| formula | space group | theory | atomic volume [Å^3/atom] |
|---|---|---|---|
| intermetallic LaMg₈Ni₄ | I4/mmm, #139 | r2SCAN | 17.9 |